Simulation summary

a Ge vacancy near the interface of SiO2 on Si0.75Ge0.25(110) strained to Si, 4.6 Å into the Si0.75Ge0.25 from interface 2, at a site bonded to 4 Si by DFT-r2SCAN (remark: one site in one model; shallow levels aren't counted; the defect moves or rebonds away from this site) => stable charge with the Fermi level at the VBM of Si0.75Ge0.25 1 e, stable charge with the Fermi level at the CBM of Si0.75Ge0.25 -2 e
N on Si's site near the interface of pseudomorphic Si0.75Ge0.25 on Si(001), 7.9 Å into the Si0.75Ge0.25 from interface 1, at a site bonded to 1 Ge + 3 Si by DFT-HSE06 (remark: one site in one model; shallow levels aren't counted) => stable charge with the Fermi level at the VBM of Si0.75Ge0.25 1 e, stable charge with the Fermi level at the CBM of Si0.75Ge0.25 -1 e